Calculated properties

gaseous AlMe2Cl(py) (py: pyridine) was studied in PBE0-D3(BJ), where its total dipole moment equals 7.68 D, its highest occupied molecular orbital eigenvalue, ε_HOMO equals -6.88 eV, its calculated HOMO–LUMO gap equals 4.66 eV, its vibrational zero-point energy equals 431.5 kJ/mol, its S° at T = 298 K equals 461 J/(mol K) and its harmonic wavenumber of the most intense infrared absorption equals 692 cm^-1.
Within scalar-relativistic r2SCAN, an isolated neutral Zn–As atom pair (lowest electronic state found, positive if the As end is positive) is found to have a dipole moment μ at an interatomic distance of 0.25 Å of 3.34 D, a dipole moment μ at an interatomic distance of 0.3 Å of 2.66 D, a dipole moment μ at an interatomic distance of 0.35 Å of 0.42 D, a dipole moment μ at an interatomic distance of 0.4 Å of 0.56 D, a dipole moment μ at an interatomic distance of 0.45 Å of 2.03 D and a dipole moment μ at an interatomic distance of 0.5 Å of 2.05 D.
gaseous TaCl4(NSi2H6) (NSi2H6: disilylamido) was studied in PBE0-D3(BJ), where its total dipole moment equals 2.82 D, its highest occupied molecular orbital eigenvalue, ε_HOMO equals -8.67 eV, its calculated HOMO–LUMO gap equals 5.42 eV, its vibrational zero-point energy equals 163.8 kJ/mol, its S° at T = 298 K equals 497 J/(mol K) and its harmonic wavenumber of the most intense infrared absorption equals 911 cm^-1.
Within ωB97M-V without VV10//ωB97X-D3(BJ), gaseous MoO2(Me-amd)2 (name: bis(N,N'-dimethylacetamidinato)dioxomolybdenum) is found to have a permanent electric dipole moment of 6.24 D.
Within PBE0-D3(BJ), gaseous HfCl(NH2)3 is found to have a total dipole moment of 2.72 D, a highest occupied molecular orbital eigenvalue, ε_HOMO of -7.42 eV, a calculated HOMO–LUMO gap of 6.85 eV, a vibrational zero-point energy of 197.5 kJ/mol, a S° at T = 298 K of 399 J/(mol K) and a harmonic wavenumber of the most intense infrared absorption of 464 cm^-1.
gaseous TeH(SMe) (name: hydrido(methanethiolato)tellurium) was studied in ωB97M-V without VV10//ωB97X-D3(BJ), where its permanent electric dipole moment equals 1.42 D.
Within ωB97M-V without VV10//ωB97X-D3(BJ), gaseous Ir(acac)(chd) (name: (acetylacetonato)(1,3-cyclohexadiene)iridium) is found to have a permanent electric dipole moment of 1.58 D.
Within PBE0-D3(BJ), gaseous Ru(acac)3 (acac: acetylacetonate) is found to have a dipole moment (magnitude) of 0.67 D, an orbital energy of the HOMO, ε_HOMO of -5.44 eV, a calculated HOMO-LUMO gap of 3.17 eV, an E_ZPE of 894.8 kJ/mol and a standard-state entropy at 298 K of 703 J/(mol K).
gaseous Zn(allyl)2 was studied in PBE0-D3(BJ), where its total dipole moment equals 1.11 D, its highest occupied molecular orbital eigenvalue, ε_HOMO equals -6.10 eV, its calculated HOMO–LUMO gap equals 5.47 eV, its vibrational zero-point energy equals 364.9 kJ/mol, its S° at T = 298 K equals 408 J/(mol K) and its harmonic wavenumber of the most intense infrared absorption equals 1694 cm^-1.
an isolated pair of neutral Kr and Zr atoms (lowest electronic state found, positive if the Zr end is positive) was studied in scalar-relativistic r2SCAN, where its dipole moment μ at an interatomic distance of 1.3 Å equals -0.48 D, its dipole moment μ at an interatomic distance of 1.4 Å equals -0.13 D, its dipole moment μ at an interatomic distance of 1.5 Å equals -0.05 D, its dipole moment μ at an interatomic distance of 1.6 Å equals -0.15 D, its dipole moment μ at an interatomic distance of 1.8 Å equals -1.13 D and its dipole moment μ at an interatomic distance of 2 Å equals -1.68 D.
Within ωB97X-D3(BJ), gaseous WO(SiH3)F3 is found to have a magnitude of the dipole moment of 1.28 D.
gaseous AlC13H27O2, the monomer of Al2(C5H9O2)2(C4H9)4 (C5H9O2 has SMILES [O-]CC1CCCO1, C4H9 has SMILES [CH2-]C(C)C) (from the crystal with space group P-1, 1 formula unit per primitive cell) was studied in rev-vdW-DF2, where its dipole moment magnitude equals 5.76 D.
an isolated neutral Ca–Cd atom pair (lowest electronic state found, positive if the Cd end is positive) was studied in scalar-relativistic r2SCAN, where its dipole moment μ at an interatomic distance of 2 Å equals -1.70 D, its dipole moment μ at an interatomic distance of 2.2 Å equals -1.73 D, its dipole moment μ at an interatomic distance of 2.4 Å equals -1.91 D, its dipole moment μ at an interatomic distance of 2.6 Å equals 0.97 D, its dipole moment μ at an interatomic distance of 2.8 Å equals 0.69 D and its dipole moment μ at an interatomic distance of 3 Å equals 0.43 D.
an isolated pair of neutral N and Rb atoms (lowest electronic state found, positive if the Rb end is positive) was studied in scalar-relativistic r2SCAN, where its dipole moment μ at an interatomic distance of 0.15 Å equals 0.18 D, its dipole moment μ at an interatomic distance of 0.2 Å equals 0.03 D, its dipole moment μ at an interatomic distance of 0.25 Å equals -0.08 D, its dipole moment μ at an interatomic distance of 0.3 Å equals -1.03 D, its dipole moment μ at an interatomic distance of 0.35 Å equals -0.40 D and its dipole moment μ at an interatomic distance of 0.4 Å equals -0.20 D.
Within PBE0-D3(BJ), gaseous Zn(nBu)Cl is found to have a total dipole moment of 2.92 D, a highest occupied molecular orbital eigenvalue, ε_HOMO of -7.94 eV, a calculated HOMO–LUMO gap of 7.32 eV, a vibrational zero-point energy of 322.9 kJ/mol, a S° at T = 298 K of 393 J/(mol K) and a harmonic wavenumber of the most intense infrared absorption of 3017 cm^-1.
gaseous IrMe(CO) (name: carbonyl(methyl)iridium) was studied in ωB97M-V without VV10//ωB97X-D3(BJ), where its permanent electric dipole moment equals 2.78 D.